We ran PBEsol on HSE06 geometries on Li on Ga's site next to interstitial H in beta-Ga2O3 in C2/m (charge +1, spin 1, on the Ga site with 4 O at a mean 1.84 Å, about Cs symmetry, nucleus: Ga with 6 O at 1.93 to 2.07 Å, 2.0 Å from the atom with the most spin, mean of 2 alike) and found that its nuclear quadrupole coupling constant (NQCC) of gallium-69 is 11.3 MHz and its local spin population from Voronoi analysis is -0.005 electrons. We ran TASK on r²SCAN+rVV10 geometries on (001)-oriented polar orthorhombic Hf$_{0.5}$Zr$_{0.5}$O$_{2}$ (space group Pca2_1) between short-circuited oxygen-terminated RuO$_{2}$(100) electrodes (8 cation planes thick, ordered alloy, rutile RuO2 strained to fit the film, abrupt single-domain model, polarization counted from cubic fluorite, with 1/2 H added for each outermost cation at its top interface, polarized away from the top interface) (remark: not checked against measurements; sensitive to spin; sensitive to spin in the reference capacitor; the reference film became distorted at an interface) and found that its change in the top electron barrier on going from the stoichiometric to the off-stoichiometric interface is -0.66 eV. When an added F atom (bonded to 1 Zr at 2.16 Å and 3 Ti at 2.20 to 2.24 Å; 1.1 Å outside the electrode's outer plane that the polarization points towards) at interstitial F (1.1 Å outside the electrode's outer plane that the polarization points towards) in a stack of TiN(111)/Hf$_{0.5}$Zr$_{0.5}$O$_{2}$/TiN(111) heterostructure with an orthorhombic Hf$_{0.5}$Zr$_{0.5}$O$_{2}$ layer is calculated with LAK ΔSCF on r²SCAN geometries (remark: atoms' shifts narrowly missed their lab check; one small model of the interface; the stack's own moments are left out; the oxide's binding energies are probably too high), the F 1s XPS peak position in binding energy (E$_{F}$ = 0, calibrated to one measured peak) is 687.24 eV. When a substitutional iridium impurity at the silicon site (IrSi) in beta-N$_{4}$Si$_{3}$ (charge -1, spin 1, about Cs symmetry, nucleus: Si with 4 N at 1.66 to 1.76 Å, 2.98 Å from the atom with the most spin, mean of 2 alike) is calculated with r²SCAN on HSE06 geometries (remark: the ground state is unsure), the local spin population from Voronoi analysis is 0.024 electrons. We ran HSE06 on r²SCAN geometries on an O atom (bonded to 4 In; 3.94 Å from the defect) at an O vacancy with one H 2.3 Å away (charge -1; as H on metal; the missing O was bonded to 1 In and 2 Zn; the metals nearest to the vacant site are Zn at 1.5 Å, Zn at 1.6 Å, In at 1.8 Å, In at 3.0 Å and In at 3.7 Å) in amorphous In-Zn-O with In:Zn = 5:1 (remark: such values missed their lab check; a learned potential made the glass; it may ionize in a larger cell; metals trap two of the electrons, and in HSE06 such forms are almost never as stable as charge +1) and found that its ¹⁷O QCC (C_Q) is 2.13 MHz. When B on Al's site near Al on Ru's site in RuAl in Pm-3m is calculated with DFT-r2SCAN, the ΔV$_{rel}$, 216-site supercell is -4.1 Å3, the minimum interatomic distance between the defect atom and Ru is 2.17 Å and the Bader charge on the B point-defect atom is -0.23 e. When a parallel bilayer of GaSe-type AlSe on PtSe2 in AbC CaaC stacking (stacking sequence read from the bottom up, capital letters denote anions, lattice-matched by strain) is calculated with rev-vdW-DF2 (remark: not checked against measurements), the out-of-plane potential difference (top minus bottom, in vacuum) is 120.1 mV. We ran r²SCAN+rVV10 on a C atom (in C7H18NSi, which has no bond to the surface; bonded to 3 H and Si; C-Si 1.86 Å) of reacted trimethyl(pyrrolidino)silane (turned into C7H18NSi (with H from the slab, with no bond to the surface)) on hydroxylated anatase TiO2(001), with 4.7 terminal OH per nm² (coverage 0.78 per nm²) (remark: the real surface's full reconstruction is left out; other products may be lower) and found that its C-H bond distance is 1.09 Å and its vertical offset Δz from the highest non-H atom of the pre-adsorption surface is 5.0 Å. When a bilayer of GaSe-type Ga2SSe (Se-Ga-Ga-S from the bottom) on SnS2 in AbC BccB stacking (sites lettered from the bottom, anions in capitals, strained to a common lattice) is calculated with HSE06-D3(BJ) on r²SCAN+rVV10 geometries (remark: not checked against measurements; sensitive to the layer spacing, which this method didn't relax), the energy relative to AbC AbbA stacking is 2.01 meV per unit cell. We ran HISS on interstitial O near the interface of SiO2 on the polar faces of GaN (6.2 Å into the amorphous SiO2 from interface 1, the Ga face, (0001), of GaN against SiO2, bonded to 1 O + 1 Si at charge +1, bonded to 1 Ga + 1 Si at charge -2) (remark: one site in one model; its depth differs with its charge; the same calculation in HSE06 missed its lab check) and found that its effective correlation energy U_eff at charge state 0 is 1.39 eV and its effective correlation energy U_eff at charge state -1 is 1.32 eV. When Be on Ga's site next to a vacancy of As in zinc-blende GaAs in F-43m (in its lowest form at each charge) is calculated with DD-r²SCAN, the minimum principal component of the elastic dipole tensor for q = 0 (positive = expansive) is -16.6 eV, the middle principal value of the elastic dipole tensor P$_{ij}$ at q = 0 (positive = expands the crystal) is -6.2 eV and the P$_{1}$ in the 0 charge state (elastic dipole principal values ordered P$_{1}$ ≥ P$_{2}$ ≥ P$_{3}$, positive for dilatation of the crystal) is -3.0 eV. We ran r²SCAN on HSE06 geometries on Ti on Hf's site next to Y on Hf's site in HfZrO4 in Pc (polar orthorhombic phase, Hf and Zr in alternate (001) planes, charge 0, spin 1/2, about C1 symmetry, nucleus: Ti with 7 O at 1.87 to 2.35 Å, part of the defect, 2.14 Å from the atom with the most spin) (remark: transition-metal guests' couplings missed their lab check; a lower, rearranged state exists; much of the isotropic part may be the PAW potential's error; the orbital term is left out, and may be large; in a test radical the isotropic part was over 25% off the all-electron value) and found that its isotropic part of the ⁴⁷Ti hyperfine tensor is 5.43 MHz. We ran r²SCAN on HSE06 geometries on a defect pair of a substitutional phosphorus impurity at the nitrogen site and a beryllium interstitial (P$_\text{N}$–Be$_\text{i}$) in α-GaN (charge +1, spin 1/2, about Cs symmetry, nucleus: N with 4 Ga at 1.93 to 1.95 Å, 2.89 Å from the atom with the most spin) (remark: this charge is never the stable one) and found that its e²Qq/h (¹⁴N) is -0.15 MHz and its local spin population from Voronoi analysis is 0.072 electrons. We ran DFT-PBEsol on the band of the antisymmetric deformation of CH3 bonded to C (mixed with the scissor of CH2 bonded to C and N; 4 modes per cell) at the reacting site after the step O-SiMe3* + SiH2(NEt2)2 → O-SiH2(NEt2)* + SiMe3(NEt2) (earlier: SiMe3(NMe2) binds at O-H and loses NMe2 as HNMe2) on hydroxylated α-cristobalite SiO$_{2}$(101) (single silanols, 4.9 OH/nm²) (slab model with a cell area of 1.6 nm²) (remark: not checked against measurements; the product may have lower forms) and found that its I$_{IR}$ per cell (E ⊥ surface) is 5.4 km/mol. When the etch step (*Si)2(*SiH)Si• + BCl3(g) → (*Si)2(*SiH)SiCl + BCl2(g) (the dangling bond taking Cl from BCl3) on Si(100)-(2×1), with one H on each dimer atom (1.18 nm² cell) is calculated with HSE06-D3(BJ)//r²SCAN+rVV10 (remark: its k-points omit Γ, so the gap may be too wide), the vacuum-aligned lowest unoccupied level of the product slab, free of gaseous products is -3.61 eV. When an O atom (bonded to 2 In, 1 Ga and 1 Zn; 3.35 Å from the defect) at an O vacancy holding one H (charge -1; as H on metal; the missing O was bonded to 3 In and 1 Zn; nearest metals In at 1.6 Å, In at 2.0 Å, Zn at 2.1 Å, In at 2.7 Å and In at 3.4 Å) in non-crystalline In–Ga–Zn oxide with [In]:[Ga]:[Zn] = 5:1:3 is calculated with HSE06 on r²SCAN geometries (remark: such values missed their lab check; a learned potential made the glass; it may ionize in a larger cell; metals trap two of the electrons, and in HSE06 such forms are almost never as stable as charge +1), the ¹⁷O QCC (C_Q) is -3.09 MHz.